| Compound | Case | Functional | Remark | Quadrupole coupling C_Q of ²H [MHz] | Field-gradient asymmetry η |
|---|---|---|---|---|---|
| amorphous In-Ga-Zn-O (In:Ga:Zn = 2:3:1) | H atom (neighbours In at 1.91 Å (which has 6 O), In at 2.06 Å (6 O); nearest O at 2.55 and 2.59 Å) at an O vacancy holding one H (charge +1; as H on metal; the missing O was bonded to 3 In and 1 Ga; nearest metals In at 2.3 Å, In at 2.4 Å, Ga at 2.4 Å, In at 2.5 Å and Ga at 2.8 Å) | HSE06 on r2SCAN geometries | such values missed their lab check, which had only other elements; a learned potential made the glass | 0.032 | 0.65 |
| amorphous gallium-zinc oxide (5:1 Ga:Zn) | H atom (of a hydroxyl; nearest O at 0.968 and 2.68 Å; its O has Ga at 1.89 Å (which has 4 O), Ga at 1.94 Å (4 O)) at interstitial H (charge +1; as a hydroxyl; nearest metals Ga at 2.5 Å, Ga at 2.6 Å, Ga at 3.1 Å, Ga at 3.4 Å and Ga at 3.5 Å) | LAK on r2SCAN geometries | such values missed their lab check, which had only other elements; a learned potential made the glass | 0.293 | 0.09 |